Calculated properties

In2TeS4 (I4/m, no. 87) / r2SCAN+rVV10 / first-step O2 uptake by mass 39.5 %
Ga2SiSe (I-42d, no. 122) / r2SCAN+rVV10 / first-step O2 uptake by mass 13.0 %
Rb4As2S5 (Cc, no. 9) / r2SCANh / first-step O2 uptake by mass 2.0 %
KAg2Te2 (I4/mmm, no. 139) / r2SCAN+rVV10 / first-step O2 uptake by mass 0.8 %
AlSiP3 (Pnma, no. 62) / r²SCAN / first-step O2 uptake by mass 16.2 %